Calculated properties

crystal, space group, case, method, remark, result
monoclinic HfO2, P21/c, "interstitial Ti, charge +3, spin 1/2, about C1 symmetry, nucleus: Hf with 7 O at 2.00 to 2.29 Å, 3.17 Å from the atom with the most spin", PBEsol on HSE06 geometries, -, net unpaired spin inside the atomic Voronoi polyhedron 0.010 electrons
(2×1) phase of H-covered Si(001), -, "band of the bend of GeH bonded to Ge and two Si (4 modes per cell) at the reacting site after the step H* + H* → H2(g) (with one atom from each of two neighbouring top atoms that aren't dimerised (GeH-H and GeH-H); each site atom also has an outer H), 2.4 nm² cell", rev-vdW-DF2, not checked against measurements; the product may have lower forms, infrared intensity per cell for polarization perpendicular to the surface 0.3 km/mol
amorphous InGaZnO4 with a low mass density of 5.24 g cm⁻³, -, "O atom (bonded to 3 In and 1 Zn at 2.04 to 2.24 Å), defect-free, quenched sample 6", r2SCAN meta-GGA, such values missed their lab check; a learned potential made the glass, C_Q (e²qQ/h) of ¹⁷O 2.04 MHz; asymmetry parameter η of the electric field gradient tensor 0.84
aqueous [Sn(C6H5O7)(H2O)]⁻ ion, -, "distorted seesaw, singlet, ligand bound by 1 alcohol O and 2 carboxyl O, protonated at carboxyl O; ligand, in any protonation state: citrate", B3LYP-D4/C-PCM with no outer waters, -, bond length from Sn to the ligand's alcohol O 2.130 Å; shortest Sn–O(carboxyl) bond length 2.211 Å; longest bond distance between Sn and a carboxyl O of the ligand 2.273 Å; tin–water bond length 2.766 Å
(10-10)-oriented GaN with one Ga–OH bond per surface Ga and one N–H bond per surface N, -, "etch step *Ga + *OH + HF(g) + HF(g) → *Ga-F + HF(g) + H2O(g) (HF turning OH into H2O, with a second HF as the proton's relay), 0.99 nm² cell", r2SCAN+rVV10, -, zero-point contribution to ΔE_rxn from separated reactants to separated products 0.01 eV
the aqueous cleavage of the Ga-P bond of Ga(OH)2(H2O)-PH2 (a cluster model of GaP) by acid hydrolysis with H3O⁺, -, "6 further explicit waters, etchant at 1 mol/L, hydrolysis", r2SCAN-D4/SMD//B3LYP-D4, this method missed its lab check; includes the metal's uptake of water; the metal may hold too few waters, "Gibbs free energy of the reactant complex relative to the separated reactants at 25 °C -37.0 kJ mol⁻¹; Gibbs energy of the first transition state relative to the separated reactants (2 H transfers, 25 °C) 15.8 kJ/mol; Gibbs energy of the reaction intermediate referenced to the infinitely separated reactants (bond still intact, nothing newly coordinated to the metal except water, 25 °C) -22.7 kJ mol⁻¹; Gibbs energy ΔG of the post-reactive complex relative to the reactants at infinite separation (25 °C) -33.7 kJ mol⁻¹"
monoclinic Y5S7, C2/m, "r2SCAN structure, axes b < c < a", DFT (PBEsol), -, Fermi velocity averaged over the Fermi surface 5.82 ×10⁵ m/s
formation of CH* and NH* from CHNH* on (021)-oriented C49-TiSi2 with silicon termination (axis convention a < c < b), -, -, RPBE//rev-vdW-DF2, -, activation energy from the adsorbed reactant 0.82 eV
(100)-cut slab of B1-MgO (Fm-3m) with 8 cationic layers and vacuum on both sides, -, "2×2 cell, with 2 H2O taken up on each face per 35 Å² cell", r2SCAN+rVV10, not checked against measurements; sensitive to the arrangement of H; the k-mesh can miss a band edge, ionisation energy (mean of both faces) 5.67 eV; average electron affinity (EA) of the top and bottom surfaces 1.44 eV; theoretical band gap (counting any surface states) 4.22 eV
third intermediate in the aqueous cleavage of the Si-O bond of Si(OH)3-OSiH3 (a cluster model of SiO2) by HF with acetic acid, -, "3 further explicit waters, etchant at 1 mol/L, its parts already together, associative path; at this point: adduct", ωB97M-V/SMD//B3LYP-D4, -, Wiberg bond index of the Si–O bond to the leaving group 0.37; IAO-derived charge of the silicon center 1.92 e; IAO partial charge of the leaving oxygen atom -0.85 e; bond order (Wiberg) of the new Si–F linkage 0.53
reaction RuHF2(g) + e⁻ → RuHF⁺(g) + F⁻(g) + e⁻, -, -, ωB97M-V//ωB97X-D3(BJ), not checked against measurements, thermochemical onset at 0 K 10.36 eV
"a-Si:H (10% H, H12Si108 cell)", -, "one NH3 molecule, at one cell's bottleneck, in a ring of 17 Si atoms, centred 0.81 Å from the nearest atom of the undisturbed glass, closest contact H to H 1.64 Å", PBE0-D3(BJ) on r2SCAN+rVV10 geometries, "not checked against measurements; a learned potential made the glass; for the intact gas, which may also react with the glass", "permeation energy barrier ΔE_perm (top of the easiest pathway through the glass, with the free gas as zero) 0.93 eV; diffusion activation energy ED (maximum along the most favourable pathway through the glass, measured from the most stable site) 2.39 eV"
Si0.5Ge0.5(100)(2×1) with one H per dimer atom, -, "etch step (*Ge)(*GeH)(*Si)SiH + HCl(g) → (*Ge)(*GeH)(*Si)SiCl + H2(g) (HCl replacing H), at a site where one Si atom starts bonded to H at 1.49, Si at 2.36, Ge at 2.40, Ge at 2.45 Å, 1.22 nm² cell", r2SCAN+rVV10, one random arrangement of the alloy, "ZPVE correction to the activation barrier from the adsorbed state -0.04 eV; zero-point energy correction to the transition-state energy, relative to the separated reactants -0.01 eV; change in zero-point energy on adsorption, before reaction 0.03 eV; zero-point vibrational energy correction to the overall reaction energy, separated reactants to separated products -0.08 eV"
a-SiO2 (4.1 OH/nm²), -, "reaction [C4H9O3P]H* + HfCp(NMe2)3 → [C4H9O3P]Hf(C5H5)(NMe2)2* + HNMe2 (HfCp(NMe2)3 = (cyclopentadienyl)tris(dimethylamido)hafnium) at a full inhibitor layer of butylphosphonic acid (bound by BuPO3H2 + OH* → PC4H10O3* + H2O; 3.4 per nm²), less one molecule per cell,, 1.45 nm² cell", HSE06-D3(BJ)//r2SCAN+rVV10, not checked against measurements; one patch of a glass that a learned potential made; the slab has a lower form, energy of the adsorbed products relative to the separated reactants -1.74 eV; energy of the separated products relative to the separated reactants -1.29 eV
interstitial vanadium inside the layer in free-standing monolayer 2H-WS2, -, -, rev-vdW-DF2, the same atoms are lower as another defect; not checked against measurements, ΔHf(q = 0) vs bcc V 4.42 eV
dissociative electron attachment to gas-phase PtO2 yielding PtO⁻ + O, -, -, PBE0-D3(BJ)//ωB97X-D3(BJ), not checked against measurements, thermochemical onset at 0 K 2.39 eV
the reaction Ru(EtCp)(dmpd)* → Ru(CH3C(CH)CHC(CH2)CH3)(EtCp)* + H* on Ru(0001) precovered with 0.6 dmpd per nm², -, "1.59 nm² cell, dmpd: 2,4-dimethylpentadienyl", harmonic transition-state theory on r2SCAN+rVV10//rev-vdW-DF2, "the same calculation in rev-vdW-DF2 missed its lab check on clean surfaces' barriers; may be too fast, as any rise to the separated fragments isn't counted", log10 of the rate constant of the forward reaction in s⁻¹ at 200 °C 9.3; log10 of the rate constant of the forward reaction in s⁻¹ at 300 °C 9.6; log10 of the rate constant of the forward reaction in s⁻¹ at 400 °C 9.8
gas-phase oxidative addition Pt(CH3)2(cod) + HCl → PtH(CH3)2(cod)Cl, -, "cod: 1,5-cyclooctadiene", transition-state theory with Eckart tunneling on PW6B95-D3(BJ)//ωB97X-D3(BJ), the same calculation in ωB97M-V missed its lab check on rates; may be far slower at low pressure, "log10 rate constant (cm3 molecule-1 s-1, 100 °C, high-P limit) -26.8; log10 rate constant (cm3 molecule-1 s-1, 200 °C, high-P limit) -23.9; log10 rate constant (cm3 molecule-1 s-1, 300 °C, high-P limit) -22.0; log10 rate constant (cm3 molecule-1 s-1, 400 °C, high-P limit) -20.6"
bare Mo(110), -, "reaction [C6H17N2Si]* + MoCp2H2 → H* + [C6H17N2Si]MoH(C5H5)2* (MoCp2H2 = bis(cyclopentadienyl)dihydridomolybdenum) at a full inhibitor layer of bis(dimethylamino)dimethylsilane (bound by SiMe2(NMe2)2 → SiC6H17N2* + ½ H2; 2.0 per nm²), 1.54 nm² cell, gas at 10 Pa", transition-state theory on rev-vdW-DF2//r2SCAN+rVV10, "not checked against measurements; a structure isn't fully relaxed; from a constrained structure, not a true saddle; other bonds change too; the final products' energy is unknown; with estimated vibrations", "log10 of the net rate per site in s⁻¹ at 150 °C, ignoring competing reactions -30.3; log10 of the net rate per site in s⁻¹ at 250 °C, ignoring competing reactions -24.8; log10 of the net rate per site in s⁻¹ at 350 °C, ignoring competing reactions -21.0"
the gas-phase oxidative addition RhCl(CO) + HI → RhHClI(CO), -, -, PBE0-D3(BJ)//ωB97X-D3(BJ), the same calculation in ωB97M-V missed its lab check on transition metals' reaction enthalpies, enthalpy change from reactants to products at 298 K -138.2 kJ mol⁻¹
gaseous N2O, -, 10 Pa in 100 Pa of N2, unimolecular rate theory on PBE0-D3(BJ), "the same calculation in ωB97M-V missed its lab check on main-group rates; the fastest channel needs a change of spin, so may be far slower", "upper bound on the total one-step unimolecular decomposition rate constant, as log10(k/s⁻¹), at 100 °C -18.0; upper bound on the total one-step unimolecular decomposition rate constant, as log10(k/s⁻¹), at 200 °C -12.3; upper bound on the total one-step unimolecular decomposition rate constant, as log10(k/s⁻¹), at 300 °C -8.5; upper bound on the total one-step unimolecular decomposition rate constant, as log10(k/s⁻¹), at 400 °C -5.9; temperature for an upper-limit total one-step unimolecular decomposition rate of 0.01 s⁻¹ 645 °C"
an isolated pair of neutral Co and Te atoms, -, "lowest electronic state found, relative to the separate atoms", scalar-relativistic Hartree-Fock, not checked against measurements, E_int at R = 2.2 Å 0.316 eV
single N-for-O substitution in an amorphous oxide with cation composition In:Ga:Zn = 1:2:1, -, "at an O site originally bonded to Ga at 1.84 Å, Ga at 1.93 Å, In at 2.10 Å, Zn at 2.30 Å", HISS, "a learned potential made the glass; not checked against measurements, and a related check on crystals missed; one site in one model", "reaction energy Er for occupying the vacant O site from ½N2 (charge state going from 0 to -1, electron chemical potential at the CBM, negative if downhill) -0.83 eV; reaction energy Er for occupying the vacant O site from ½N2 (charge state going from +2 to -1, electron chemical potential at the CBM, negative if downhill) -2.31 eV"
Y-doped wurtzite GaN with Y on 33.3% of cation sites, -, "(0001) film at 0% biaxial strain, one quasi-random Ga32Y16N48 cell", r2SCAN+rVV10, not checked against measurements, a 3.398 Å; unit-cell dimension along the c axis 5.298 Å